Calculated properties

## reaction Rh(C2H4)(Cp)* → Rh(Cp)* + C2H4* on Rh(100)
r2SCAN+rVV10//rev-vdW-DF2 results
remark: the same calculation in rev-vdW-DF2 missed its lab check; a bond is so stretched that an adsorbate may be little more than its pieces; a pose with a barely broken bond is lower; the barrier may be far too high, as the path may not begin at the reactant's lowest pose
transition-state energy relative to the adsorbed reactant: 0.70 eV

## 4H-silicon carbide, pair made of a Si antisite on the C site and a Si antisite on the C site (Si(C)–Si(C)), 4H polytype, charge 0, on the C site with 4 Si at 1.89 Å and the C site with 4 Si at 1.88 to 1.90 Å, atom: Si with 4 Si at 2.14 to 2.16 Å, part of the defect
PBEsol ΔSCF on r2SCAN geometries results
remark: such values missed their lab check; the frozen core may make Si's shifts 10 to 20% too large
Si 2p BE shift referenced to the mean over Si sites in the pristine host: -2.75 eV

## amorphous gallium zinc oxide with an atomic Ga:Zn ratio of 5:1, O atom (bonded to 2 Ga and 1 Zn; 2.94 Å from the defect) at an O vacancy (charge +2; the missing O was bonded to 2 Ga and 1 Zn; nearest metals Ga at 2.1 Å, Ga at 2.5 Å, Zn at 2.6 Å, Ga at 2.9 Å and Ga at 3.3 Å)
HSE06 on r2SCAN geometries results
remark: such values missed their lab check; a learned potential made the glass; includes a lasting rearrangement of the glass
¹⁷O NMR quadrupolar coupling parameter C_Q: 6.30 MHz

## α-aluminum oxide, As replacing Al (As(Al)), net spin 0 μB at charge -2 and 1 μB at charge -3
DD-r2SCAN + one-dimensional multiphonon theory with HSE06 coupling results
remark: one charge is never the lowest (negative U); the carrier changes its orbital on the way; from an extrapolated curve; such values missed their lab check badly, and real capture can be far faster
direct multiphonon electron capture cross-section at 300 K, charge state -2: 1.2e-20 cm²